Simulation summary

| Compound | Space group | System | Method | Remark | Result |
|---|---|---|---|---|---|
| Si(111), with one H on each top Si atom, after adsorbing 1.7 H per nm² | - | reaction H(g) → H(surface), 1.15 nm² cell | rev-vdW-DF2//r2SCAN+rVV10 | r2SCAN+rVV10 missed its lab check on metals; a rebuilt layer, which a real surface needn't reach | mean reaction energy between zero coverage and this coverage -2.14 eV |
| a-InGaZnO₄ at a low density of 5.53 g/cm³ | - | O atom (bonded to 1 In and 2 Ga at 1.85 to 2.28 Å), quenched, defect-free, sample ID 4 | HSE06 on r2SCAN geometries | such values missed their lab check; a learned potential made the glass | electric quadrupole coupling constant C_Q of the O-17 nucleus 5.85 MHz |
| isolated Au atom on defective free-standing ML 1T-HfSe₂ (one V_Se, upper Se sublayer) | - | transition-state structure for through-plane migration across the sheet | r2SCAN+rVV10 | the spin state depends on the k-mesh | local magnetic moment on the Au atom from Hirshfeld partitioning 0.00 μ_B; N↑ − N↓ 1 μ_B |
| O on As's site in free-standing monolayer arsenene (buckled honeycomb) | - | - | HSE06 | a charge is only barely stable | most stable charge state for E_F at midgap 0.00 e; highest stable charge state 1 e; smallest stable q (signed) -1 e |
| 180° domain wall of (100) orientation in HfO₂ in its polar orthorhombic Pca2_1 structure | - | tetragonal distortion pattern preserved, polar layers offset by half a unit cell, strain perpendicular to the polar axis of -3% along a and 0% along b | HSE06 on r2SCAN+rVV10 geometries | not checked against measurements | theoretical VBM–CBM gap (of a single domain, on the supercell's k-mesh) 6.1 eV; theoretical VBM–CBM gap (with the walls, on the supercell's k-mesh) 6.0 eV; valence-band edge shift with respect to the single domain 0.07 eV; CBO relative to a single domain -0.01 eV |
| reaction SiN(CH3)2* + H* → HN(CH3)2* + Si* on Si-terminated C54-TiSi2(111) | - | - | harmonic transition-state theory on rev-vdW-DF2 | this method missed its lab check on barriers; the saddle is only one stage's, and another may be higher; DFT didn't follow the whole path | common logarithm of the rate constant of the forward reaction in s⁻¹ per site, at 200 °C and unit coverages 1.6; common logarithm of the rate constant of the forward reaction in s⁻¹ per site, at 300 °C and unit coverages 3.5; common logarithm of the rate constant of the forward reaction in s⁻¹ per site, at 400 °C and unit coverages 4.9 |
| one Cd atom on defect-free freestanding single-layer 1T-ZrS₂ | - | as adsorbed, periodic sheet model with 48 atoms | r2SCAN+rVV10 | - | ε_HOMO relative to E_vac on the atom's side -5.53 eV; ε_LUMO relative to E_vac on the atom's side -5.09 eV |
| Br-atom loss on electron ionization of gaseous CoBr₂ (products: CoBr⁺ + Br + 2 e⁻) | - | - | ωB97M-V//ωB97X-D3(BJ) | not checked against measurements | E_th (thermochemical, 0 K) 12.09 eV |
| cubic SiC (3C, F-43m) with 6.25% of the carbon atoms replaced by tellurium (3.0×10²¹ cm⁻³) | - | periodically doped with neutral impurities, r2SCAN cell parameters from before doping, excluding SOC | r²SCAN | not checked against measurements | mean energy of the Te p level in the valence band (above the valence band edge) -0.83 eV; bottom of the Te p level in the valence band (above the valence band edge) -1.13 eV; top of the Te p level in the valence band (above the valence band edge) -0.33 eV; filling of the Te p level in the valence band 100 %; share on Te of the Te p level in the valence band 28 % |
| MoF₃ on Si-terminated Mo₃Si(110) | - | - | r2SCAN+rVV10//rev-vdW-DF2 | the same calculation in rev-vdW-DF2 missed its lab check | adsorption energy, with more negative values meaning stronger binding -3.64 eV; reaction energy of formation from solid molybdenum, gaseous HF and gaseous H₂ -2.50 eV |
| glassy Ga₂O₃ | - | O atom (bonded to 3 Ga; 3.01 Å from the defect) at interstitial H (charge +1; as a hydroxyl; nearest metals Ga at 2.4 Å, Ga at 2.6 Å, Ga at 2.6 Å, Ga at 3.1 Å and Ga at 3.4 Å) | r²SCAN | such values missed their lab check; a learned potential made the glass; includes a lasting rearrangement of the glass | electric quadrupole coupling constant C_Q of the O-17 nucleus 5.06 MHz; asymmetry parameter η of the electric field gradient tensor 0.15 |
| amorphous In-Ga-Zn oxide (In:Ga:Zn = 3:2:1) | - | O atom (bonded to 2 In, 1 Ga and 1 Zn; 3.96 Å from the defect) at an O vacancy holding one H (charge +1; as H on metal; the missing O was bonded to 2 In and 1 Zn; nearest metals In at 1.9 Å, Zn at 2.3 Å, In at 2.6 Å, Ga at 2.9 Å and Ga at 3.3 Å) | LAK on r2SCAN geometries | such values missed their lab check; a learned potential made the glass; includes a lasting rearrangement of the glass | electric quadrupole coupling constant C_Q of the O-17 nucleus 0.98 MHz |
| rhombohedral Li₅Sn₂ | R-3m, #166 | DFT-r2SCAN optimised crystal structure | PBEsol + Boltzmann transport with a constant relaxation time | the same calculation in r2SCAN missed its lab check on Hall coefficients for a constant mean free path | weak-field ordinary Hall coefficient at 295 K with the magnetic field along the a axis 3.63 ×10⁻¹⁰ m³/C; ordinary Hall coefficient R_0 in the low-field limit (T = 295 K, H ∥ c, negative for electrons) 3.40 ×10⁻¹⁰ m³/C; orientation-averaged normal Hall coefficient at 295 K (low field, negative for n-type conduction) 3.55 ×10⁻¹⁰ m³/C |
| amorphous gallium zinc oxide with an atomic Ga:Zn ratio of 1:2 | - | Ga atom (neighbours O at 1.79, 1.82 and 1.86 Å; nearest metal Zn at 3.16 Å; 1.85 Å from the defect) with the most spin in its sphere at an O vacancy (charge +1; the missing O was bonded to 1 Ga and 2 Zn; nearest metals Ga at 1.9 Å, Zn at 2.2 Å, Zn at 2.3 Å, Zn at 3.3 Å and Zn at 3.4 Å) | LAK on r2SCAN geometries | not checked against measurements; a learned potential made the glass; the isotropic part lacks core polarization; this form is never the stable one in HSE06 | isotropic component of the ⁶⁹Ga hyperfine coupling tensor 1403 MHz; principal ⁶⁹Ga hyperfine coupling constant of smallest magnitude 1339 MHz; intermediate-magnitude principal value of the ⁶⁹Ga hyperfine tensor 1340 MHz; gallium-69 principal hyperfine parameter A of largest magnitude 1530 MHz |
| Mo growth on Mo(110) by thermal ALD, half-cycle A: MoCl₅, half-cycle B: H₂ | - | doses: 10 Pa for 2 s then 100 Pa for 10 s, with 5 s purges | a mean-field microkinetic model on rev-vdW-DF2 (worse than guessing on published processes) | this model missed its lab check; no growth of Mo; that may be false, as this functional puts deposition too far uphill | net Mo growth per cycle at 300 °C 0.00 atoms/nm²; net Mo growth per cycle at 400 °C 0.052 atoms/nm² |
| gas-phase reaction Ge(NEt2)4 + HF → GeF(NEt2)3 + HNEt2 | - | - | transition-state theory on ωB97M(2)//PBE0-D3(BJ) | not checked against measurements; the reactants first form a complex; the barrier from the reactants' complex may be much higher | log10 k_eff (s⁻¹) per molecule at 100 Pa co-reactant pressure and 200 °C 1.5; log10 k_eff (s⁻¹) per molecule at 100 Pa co-reactant pressure and 300 °C 1.5; log10 k_eff (s⁻¹) per molecule at 100 Pa co-reactant pressure and 400 °C 1.6 |